OH-terminated α-quartz SiO₂(0001) with 9.7 OH nm⁻² as geminal silanols, surface Si atom (bonded to 3 O, and to C of the adsorbate; 1.0 Å below the adsorbate-free surface's top heavy atom) beside reacted CF2 (turned into CHF2O (with OH from the slab, on Si)), coverage 0.70 per nm² / r²SCAN+rVV10 (remark: other products may be lower) / minimum bond distance r_min(Si–O) 1.61 Å / d_max(Si–O) 1.62 Å / bond length between surface Si and adsorbate C 1.91 Å